{"formula": "gaseous GaMe2Br", "case": "name: bromodimethylgallium", "xc": "ωB97M-V//ωB97X-D3(BJ)", "excess-electron orbital RMS radius (optimised anion) [angstrom]": 2.2}
{"formula": "gaseous In(SiH3)2", "case": "name: bis(silyl)indium", "xc": "ωB97M-V//ωB97X-D3(BJ)", "excess-electron orbital RMS radius (optimised anion) [angstrom]": 2.4}
{"formula": "gaseous InHFCl", "case": "name: chlorofluorohydridoindium", "xc": "ωB97M-V//ωB97X-D3(BJ)", "excess-electron orbital RMS radius (optimised anion) [angstrom]": 2.0}
{"formula": "gaseous RuCl2(CO)3", "case": "name: tricarbonyldichlororuthenium", "xc": "ωB97M-V//ωB97X-D3(BJ)", "excess-electron orbital RMS radius (optimised anion) [angstrom]": 1.8}
{"formula": "gaseous IrH(CO)4", "case": "name: tetracarbonylhydridoiridium", "xc": "ωB97M-V//ωB97X-D3(BJ)", "excess-electron orbital RMS radius (optimised anion) [angstrom]": 2.1}
{"formula": "gaseous Ir(SiH3)(CO)4", "case": "name: tetracarbonyl(silyl)iridium", "xc": "ωB97M-V//ωB97X-D3(BJ)", "excess-electron orbital RMS radius (optimised anion) [angstrom]": 2.3}
{"formula": "gaseous RuI2(CO)3", "case": "name: tricarbonyldiiodoruthenium", "xc": "ωB97M-V//ωB97X-D3(BJ)", "excess-electron orbital RMS radius (optimised anion) [angstrom]": 2.0}
{"formula": "gaseous InMe2(OMe)", "case": "name: methoxodimethylindium", "xc": "ωB97M-V//ωB97X-D3(BJ)", "excess-electron orbital RMS radius (optimised anion) [angstrom]": 2.3}
{"formula": "gaseous SnH3(tBu)", "case": "name: (tert-butyl)trihydridotin", "xc": "ωB97M-V//ωB97X-D3(BJ)", "remark": "the ion is at best metastable", "excess-electron orbital RMS radius (optimised anion) [angstrom]": 2.4}
{"formula": "gaseous Ga(vinyl)2", "case": "name: divinylgallium", "xc": "ωB97M-V//ωB97X-D3(BJ)", "excess-electron orbital RMS radius (optimised anion) [angstrom]": 2.0}
{"formula": "gaseous Al(iBu)2", "case": "name: diisobutylaluminium", "xc": "ωB97M-V//ωB97X-D3(BJ)", "excess-electron orbital RMS radius (optimised anion) [angstrom]": 2.2}
{"formula": "gaseous GaMe(OiPr)", "case": "name: isopropoxo(methyl)gallium", "xc": "ωB97M-V//ωB97X-D3(BJ)", "excess-electron orbital RMS radius (optimised anion) [angstrom]": 2.1}